Computed values

bare MgO(100) surface, surface Mg atom (bonded to 4 O, and to F of the adsorbate; 0.1 Å below the adsorbate-free surface's top heavy atom; one of 2 alike) beside the adsorbed product of the step WF6 → WF5* + F*, coverage = 0.71/nm2 / r2SCAN ΔSCF on r2SCAN+rVV10 geometries (remark: its lab check passed, but had no case like this; its calibration, in a metal, may not carry over; the product may have lower forms) / Mg 2p3/2 core ionization energy (relative to the vacuum level of the surface with no adsorbate, calibrated using one experimental peak): 54.33 eV